crystal & symmetry & case & functional & remark & defect formation enthalpy ΔHf [eV] \\
\hline
lead cadmium tin telluride Pb₃CdSn₃Te₇ & P1, No. 1 & neutral Pb vacancy (V_Pb) (site 2 of 3), 28-atom cell, chemical potentials of the pure elements & DFT-HSE06 & doubtful: it includes the strain energy of another functional's geometry & 1.5 \\